First-principles data

According to r²SCAN+rVV10//rev-vdW-DF2, the reaction Cu(acac)* + O* → Cu* + CH3C(O)2CHC(CH3)O* on Cu(111) (acac: acetylacetonate) (remark: this method puts whole depositions too far uphill) has a ΔEr (each adsorbed species calculated separately) of 0.79 eV.
At the r²SCAN level, an O atom (bonded to 1 In, 1 Ga and 1 Zn at 1.82 to 2.15 Å) in amorphous InGaZnO4 (cooled at 3 K/ps) (defect-free, quenched sample 8) (remark: such values missed their lab check; a learned potential made the glass) shows a ¹⁷O quadrupole coupling constant (C_Q) of 5.06 MHz and a quadrupolar asymmetry of 0.86.
According to ωB97M-V//r²SCAN+rVV10, AlMe2(OiPr) adsorbed on β-Si3N4(0001) with 6.0 F and 6.0 NH per nm² (non-dissociative adsorption, θ = 0.67 nm⁻²) (remark: not checked against measurements; counts from the monomer, though the vapour can be largely dimers; at best metastable, as a reacted form is lower in r2SCAN+rVV10) has an E_ads (negative for stable adsorption) of -0.98 eV.
According to ωB97M-V/SMD//B3LYP-D4, aqueous Si–N bond cleavage by H2O, assisted by H₃PO₄, in the hydrogen-rich nitride or polysilazane cluster model SiH(NH₂)₂-NHSiH₃ (1 M etchant, 3 more waters treated explicitly, associative channel) (remark: this method missed its lab check) has an electronic energy of the sixth intermediate relative to the separated reactants (adduct) of -110.3 kJ/mol, an electronic energy of the seventh transition state relative to the separated reactants (H transfer) of -88.2 kJ/mol, an electronic energy of the seventh intermediate relative to the separated reactants (adduct) of -122.8 kJ/mol and an electronic energy of the product complex relative to the isolated reactants of -175.4 kJ/mol.
According to PBEsol on rescaled r²SCAN geometries, a free-standing (100) nanofilm (thickness 0.66 nm) of Nb (niobium) in Im3̄m (4 monolayers) (remark: functionals differ widely on its moments) has a maximum atomic magnetic moment of 0.20 μB, a minimum local magnetic moment (negative if antiparallel to the largest) of 0.01 μB and a Σμ_i over all atoms in the 4-atom cell of 0.42 μB.
According to HSE06, H at an interstitial site in diamond cubic silicon in Fd3̄m (lowest-energy configuration for each charge state) has an algebraically smallest eigenvalue of Pij, the elastic dipole tensor, in the -1 charge state with EF at the valence-band edge (positive if the crystal expands) of -1.3 eV, a middle principal elastic dipole moment at charge -1, Fermi level at VBM (sign convention: positive expands the crystal) of 0.8 eV and a largest eigenvalue of the defect force-dipole tensor at charge -1, with the Fermi level at the valence band edge (positive when the defect expands the lattice) of 0.8 eV.
At the ωB97M-V//ωB97X-D3(BJ) level, the gas-phase dissociation Zn(tBu)2⁺ → Zn(tBu) + tBu⁺ (remark: not checked against measurements) shows a 0 K dissociation energy of 1.66 eV.
At the ωB97X-D3(BJ) level, gaseous Nb(O)Me2⁺ (singlet, cation of: dimethyloxoniobium) shows a charge on the Nb atom from Hirshfeld population analysis (HPA) of 1.24 e, a charge on the O atom from Hirshfeld population analysis (HPA) of -0.26 e and a Hirshfeld partial charge on each Me ligand of 0.01 e.
At the rev-vdW-DF2 level, SiCl(ads) on W(110) (remark: some starts fell apart, so it may be short-lived) shows a sum of net atomic Bader charges over the adsorbate of -0.34 e, an adsorption-induced work function change at a coverage of one adsorbate per 1.14 nm² of 0.22 eV and a highest harmonic vibrational frequency of the adsorbate of 574 1/cm.
At the HSE06 on r²SCAN geometries level, a Ga atom (with a share of the trapped electrons; neighbours O at 1.90, 1.92 and 1.93 Å; nearest metal Ga at 2.57 Å; 1.55 Å from the defect) at an O vacancy (charge 0; the missing O was bonded to 2 Ga and 1 Zn; nearest metals Ga at 1.5 Å, Ga at 1.8 Å, Zn at 2.7 Å, Ga at 3.4 Å and Zn at 3.5 Å) in a-In–Ga–Zn–O with cation ratio In:Ga:Zn = 1:3:2 (remark: such values missed their lab check; a learned potential made the glass) shows a ⁷¹Ga quadrupolar coupling constant C_Q of -15.9 MHz and a quadrupolar asymmetry of 0.47.
According to ωB97X-V, the saddle point for the gas-phase WF₆ + BH₃ → WHF₅ + BH₂F ligand-exchange reaction (singlet PES, step 2/2) has a boron–fluorine distance for the bond that the reaction forms of 1.36 Å and a Mayer bond order (MBO) of the B–F bond created during the reaction of 1.01.
According to r²SCAN+rVV10, the reaction Cr* + Hacac(g) → Cr(acac)* + H* (on O) at a top Cr atom (originally bonded to 5 O) on clean (011̄2) surface of Cr₂O₃ (surface unit cell of 1.32 nm²) (remark: not checked against measurements) has a reaction energy of the ligand's uptake of -2.68 eV.
According to RPBE//r²SCAN+rVV10, the reaction Hf* + F* + SiI4(g) → HfI* + SiFI3(g) at a top Hf atom (originally bonded to already come out onto the surface, 6.3 Å from its site, and has 6 F) on fluorinated (1̄11) facet of m-HfO₂ carrying 18.3 F per square nanometre (restructured surface, 1.31 nm² supercell) (remark: not checked against measurements; the surface has many rebuilt forms, and lower ones may exist; the surface is metastable, as it has a lower form) has a reaction energy of the ligand's uptake of 0.26 eV.
According to r²SCAN+rVV10, calcium-doped Hf₀.₅Zr₀.₅O₂ in the polar Pca2_1 phase, Ca on 3.12% of cation sites with compensating V_O on 1.56% of O sites (epitaxially strained to the (111) plane of the polar phase at +1% biaxial strain, in its own lowest-energy orientation, single Zr₁₆Hf₁₅CaO₆₃ SQS) has an effective coordination of Ca atoms of 6.0, a mean bond length of calcium atoms of 2.308 Å, an effective coordination of Hf atoms of 6.7, a mean bond length of hafnium atoms of 2.134 Å, an effective coordination of Zr atoms of 6.6 and a mean bond length of zirconium atoms of 2.148 Å.
According to r²SCAN ΔSCF on r²SCAN+rVV10 geometries, a C atom (bonded to O and 2 C) of intact adsorbed hexafluoroacetylacetone (enol) on O(2×2)/Ru(0001) surface with hcp-site O at 1/4 ML coverage (θ = 0.99 nm⁻²) (remark: not checked against measurements) has a core-level C 1s binding-energy shift (relative to C bonded to O and 2 C in gaseous Hhfac, 1.31, 1.36 and 1.52 Å from its heavy neighbours, after adding the adsorbate-free surface's work function) of -3.35 eV, an initial-state part of the C 1s shift (relative to C bonded to O and 2 C in gaseous Hhfac, 1.31, 1.36 and 1.52 Å from its heavy neighbours, after adding the adsorbate-free surface's work function) of -0.30 eV and a final-state (screening) part of the C 1s shift (relative to C bonded to O and 2 C in gaseous Hhfac, 1.31, 1.36 and 1.52 Å from its heavy neighbours, after adding the adsorbate-free surface's work function) of -3.05 eV.
At the ωB97M-V//ωB97X-D3(BJ) level, gaseous AlH2(OiPr) (name: dihydrido(isopropoxo)aluminium) (remark: not checked against measurements) shows a vertical ionization potential of 10.32 eV, a first adiabatic ionization energy of 9.44 eV, an EA (adiabatic) of 0.03 eV and an anion VDE of 0.82 eV.